Simulation summary

one hydrogen atom introduced into the amorphous W2N structure, in one simulation cell, at the highest saddle point of the most favorable long-range diffusion path, 1.77, 1.83 and 1.86 Å from neighboring W atoms, excluding zero-point energy / RPBE on rescaled r²SCAN geometries (remark: not checked against measurements; the glass itself settled at a site, which makes this unsure; for H in metallic glasses such barriers are mostly above the measured ones; a learned potential made the glass) / diffusion barrier 1.46 eV
one nitrogen atom introduced into the amorphous MoN structure, in one simulation cell, at the highest saddle point of the most favorable long-range diffusion path, 1.86, 2.03 and 2.26 Å from neighboring Mo atoms, excluding zero-point energy / r²SCAN (remark: not checked against measurements; the glass itself settled at a saddle, which makes this unsure; a most stable site has a host atom moved to another place, and a lower one may have been missed; one hop may have a higher saddle; the chain of hops may not join up in DFT; exchange with the host's own atoms wasn't searched, and may be easier; for H in metallic glasses such barriers are mostly above the measured ones; a learned potential made the glass) / diffusion barrier 2.50 eV
one hydrogen atom introduced into the amorphous Pd78Cu6Si16 structure, ensemble average over cells, no zero-point contribution / PBEsol on rescaled r²SCAN geometries (remark: the same calculation in r2SCAN missed its lab check on diffusion barriers; a lowest site has an imaginary mode, so a lower one may exist; for H in metallic glasses such barriers are mostly above the measured ones; a learned potential made the glass) / diffusion barrier 0.36 eV
an extra O atom in amorphous TiN, in one cell, at the highest saddle of the easiest endless path, with nearby atoms Ti 1.90, Ti 1.95, Ti 1.97, Ti 2.13 Å away, without zero-point energy / RPBE on rescaled r²SCAN geometries (remark: not checked against measurements; a most stable site has a host atom moved to another place, and a lower one may have been missed; for H in metallic glasses such barriers are mostly above the measured ones; a learned potential made the glass) / diffusion barrier 3.32 eV
one oxygen atom introduced into the amorphous Ta50C25N25 structure, in one simulation cell, at the highest saddle point of the most favorable long-range diffusion path, 1.94, 2.16 and 2.17 Å from neighboring Ta atoms, excluding zero-point energy / r²SCAN (remark: not checked against measurements; a most stable site has a host atom moved to another place, and a lower one may have been missed; for H in metallic glasses such barriers are mostly above the measured ones; a learned potential made the glass) / diffusion barrier 2.47 eV
one oxygen atom introduced into the amorphous Ta50Si20N30 structure, in one simulation cell, at the highest saddle point of the most favorable long-range diffusion path, 2.02, 2.17 and 2.27 Å from neighboring Ta atoms, excluding zero-point energy / RPBE on rescaled r²SCAN geometries (remark: not checked against measurements; the glass itself settled at a site, which makes this unsure; for H in metallic glasses such barriers are mostly above the measured ones; a learned potential made the glass) / diffusion barrier 1.67 eV
one chlorine atom introduced into the amorphous Ti37Al27C36 structure, in one cell, at the highest saddle of the easiest endless path, with nearby atoms Al 2.22, Al 2.26, Ti 2.35, Al 2.54 Å away, without zero-point energy / r²SCAN (remark: not checked against measurements; a site's energy may be too low, if the glass itself settled; a most stable site has a host atom moved to another place, and a lower one may have been missed; for H in metallic glasses such barriers are mostly above the measured ones; a learned potential made the glass) / diffusion barrier 2.40 eV
one nitrogen atom introduced into the amorphous Ti37Al27C36 structure, in one cell, at the highest saddle of the easiest endless path, with nearby atoms Al 1.84, Ti 2.01, Al 2.08, Ti 2.47 Å away, without zero-point energy / RPBE on rescaled r²SCAN geometries (remark: not checked against measurements; the glass itself settled at a site, which makes this unsure; for H in metallic glasses such barriers are mostly above the measured ones; a learned potential made the glass) / diffusion barrier 1.82 eV
one fluorine atom introduced into the amorphous Ta4N5 structure, ensemble average over cells, no zero-point contribution / PBEsol on rescaled r²SCAN geometries (remark: not checked against measurements; a most stable site has a host atom moved to another place, and a lower one may have been missed; an unconverged hop may be higher; for H in metallic glasses such barriers are mostly above the measured ones; a learned potential made the glass) / diffusion barrier 2.97 eV
an extra Cl atom in amorphous TaN, in one cell, at the highest saddle of the easiest endless path, with nearby atoms Ta 2.36, Ta 2.38, N 2.44, Ta 2.44, N 2.50, N 2.57, N 2.64, N 2.68, Ta 2.69 Å away, without zero-point energy / r²SCAN (remark: not checked against measurements; the glass itself settled at a site, which makes this unsure; the glass itself settled at a saddle, which makes this unsure; a most stable site has a host atom moved to another place, and a lower one may have been missed; for H in metallic glasses such barriers are mostly above the measured ones; a learned potential made the glass) / diffusion barrier 4.14 eV
one fluorine atom introduced into the amorphous Mo2C structure, ensemble average over cells, no zero-point contribution / r²SCAN (remark: not checked against measurements; a most stable site has a host atom moved to another place, and a lower one may have been missed; an unconverged hop may be higher; a site's energy may be too low, if the glass itself settled; for H in metallic glasses such barriers are mostly above the measured ones; a learned potential made the glass) / diffusion barrier 2.15 eV
one chlorine atom introduced into the amorphous Ti35Si22N43 structure, in one cell, at the highest saddle of the easiest endless path, with nearby atoms Si 2.52, Ti 2.54, N 2.60, Si 2.61, Ti 2.61, Ti 2.62, N 2.64, N 2.81, N 2.87, Ti 3.02 Å away, without zero-point energy / r²SCAN (remark: not checked against measurements; the glass itself settled at a site, which makes this unsure; a most stable site has a host atom moved to another place, and a lower one may have been missed; the chain of hops may not join up in DFT; for H in metallic glasses such barriers are mostly above the measured ones; a learned potential made the glass) / diffusion barrier 2.98 eV
one chlorine atom introduced into the amorphous MoN structure, in one cell, at the highest saddle of the easiest endless path, with nearby atoms Mo 2.24, Mo 2.32, Mo 2.41, Mo 2.43, N 2.44, N 2.47, N 2.56 Å away, without zero-point energy / PBEsol on rescaled r²SCAN geometries (remark: not checked against measurements; a site's energy may be too low, if the glass itself settled; a most stable site has a host atom moved to another place, and a lower one may have been missed; for H in metallic glasses such barriers are mostly above the measured ones; a learned potential made the glass) / diffusion barrier 4.46 eV
one chlorine atom introduced into the amorphous Ta2N structure, ensemble average over cells, no zero-point contribution / PBEsol on rescaled r²SCAN geometries (remark: not checked against measurements; the glass itself settled at a site, which makes this unsure; a saddle's energy may be too low, if the glass itself settled; a most stable site has a host atom moved to another place, and a lower one may have been missed; an unconverged hop may be higher; a cell of the glass isn't fully settled; for H in metallic glasses such barriers are mostly above the measured ones; a learned potential made the glass) / diffusion barrier 3.35 eV
one fluorine atom introduced into the amorphous Ti37Al27C36 structure, in one cell, at the highest saddle of the easiest endless path, with nearby atoms Al 1.78, Ti 2.06, Al 2.21 Å away, without zero-point energy / RPBE on rescaled r²SCAN geometries (remark: not checked against measurements; the glass itself settled at a site, which makes this unsure; a site's energy may be too low, if the glass itself settled; a most stable site has a host atom moved to another place, and a lower one may have been missed; for H in metallic glasses such barriers are mostly above the measured ones; a learned potential made the glass) / diffusion barrier 0.91 eV
one fluorine atom introduced into the amorphous TiN structure, ensemble average over cells, no zero-point contribution / RPBE on rescaled r²SCAN geometries (remark: not checked against measurements; a cell of the glass isn't fully settled; a most stable site has a host atom moved to another place, and a lower one may have been missed; for H in metallic glasses such barriers are mostly above the measured ones; a learned potential made the glass) / diffusion barrier 2.79 eV
one oxygen atom introduced into the amorphous Ti35Al15N50 structure, ensemble average over cells, no zero-point contribution / r²SCAN (remark: not checked against measurements; the glass itself settled at a saddle, which makes this unsure; a most stable site has a host atom moved to another place, and a lower one may have been missed; leaves out a cell with no converged saddle; for H in metallic glasses such barriers are mostly above the measured ones; a learned potential made the glass) / diffusion barrier 3.36 eV
an extra F atom in amorphous Ti42Si8N50, mean over cells, without zero-point energy / RPBE on rescaled r²SCAN geometries (remark: not checked against measurements; a most stable site has a host atom moved to another place, and a lower one may have been missed; for H in metallic glasses such barriers are mostly above the measured ones; a learned potential made the glass) / diffusion barrier 2.50 eV
one fluorine atom introduced into the amorphous TiSi structure, in one cell, at the highest saddle of the easiest endless path, with nearby atoms Si 1.93, Ti 2.13, Ti 2.37, Ti 2.54 Å away, without zero-point energy / r²SCAN (remark: not checked against measurements; a site's energy may be too low, if the glass itself settled; a most stable site has a host atom moved to another place, and a lower one may have been missed; for H in metallic glasses such barriers are mostly above the measured ones; a learned potential made the glass) / diffusion barrier 2.01 eV
an extra O atom in amorphous WSi2, in one cell, at the highest saddle of the easiest endless path, with nearby atoms Si 1.71, Si 1.77, Si 1.96, W 2.58 Å away, without zero-point energy / PBEsol on rescaled r²SCAN geometries (remark: not checked against measurements; the glass itself settled at a site, which makes this unsure; for H in metallic glasses such barriers are mostly above the measured ones; a learned potential made the glass) / diffusion barrier 1.75 eV
one oxygen atom introduced into the amorphous Ta75Si25 structure, in one simulation cell, at the highest saddle point of the most favorable long-range diffusion path, 1.95, 2.00 and 2.07 Å from neighboring Ta atoms, excluding zero-point energy / RPBE on rescaled r²SCAN geometries (remark: not checked against measurements; the glass itself settled at a site, which makes this unsure; for H in metallic glasses such barriers are mostly above the measured ones; a learned potential made the glass) / diffusion barrier 1.79 eV
an extra F atom in amorphous W2N, in one cell, at the highest saddle of the easiest endless path, with nearby atoms W 2.06, W 2.08, W 2.26, W 2.51 Å away, without zero-point energy / r²SCAN (remark: not checked against measurements; a cell of the glass isn't fully settled; a most stable site has a host atom moved to another place, and a lower one may have been missed; for H in metallic glasses such barriers are mostly above the measured ones; a learned potential made the glass) / diffusion barrier 2.78 eV
one nitrogen atom introduced into the amorphous Ta4N5 structure, in one simulation cell, at the highest saddle point of the most favorable long-range diffusion path, 1.87, 1.93 and 2.06 Å from neighboring Ta atoms, excluding zero-point energy / PBEsol on rescaled r²SCAN geometries (remark: not checked against measurements; the glass itself settled at a site, which makes this unsure; a most stable site has a host atom moved to another place, and a lower one may have been missed; an unconverged hop may be higher; exchange with the host's own atoms wasn't searched, and may be easier; for H in metallic glasses such barriers are mostly above the measured ones; a learned potential made the glass) / diffusion barrier 3.66 eV
one hydrogen atom introduced into the amorphous Ti42Si8N50 structure, in one cell, at the highest saddle of the easiest endless path, with nearby atoms N 1.51, Ti 1.88, Si 1.94 Å away, without zero-point energy / RPBE on rescaled r²SCAN geometries (remark: not checked against measurements; the glass itself settled at a site, which makes this unsure; for H in metallic glasses such barriers are mostly above the measured ones; a learned potential made the glass) / diffusion barrier 1.59 eV